Computed values

compound	system	theory	remark	rate constant at 200 °C expressed as log₁₀(k/s⁻¹)	rate constant at 300 °C expressed as log₁₀(k/s⁻¹)	rate constant at 400 °C expressed as log₁₀(k/s⁻¹)
outward migration of oxygen at Ru(0001)	the most weakly bound atom of an adsorbed layer of 5.2 O atoms/nm² (3 per cell), with the others left on the surface, from its most stable site 2.15 to 4.3 Å deep to that up to 2.15 Å deep	RPBE + harmonic transition-state theory on rescaled rev-vdW-DF2 geometries and vibrations	not checked against measurements	-1.7	0.9	2.7
outward diffusion of O at the Ir(111) surface	1.7 O atoms/nm², from its most stable site up to 2.15 Å deep to that on the surface	rev-vdW-DF2 + harmonic transition-state theory	-	12.2	12.4	12.5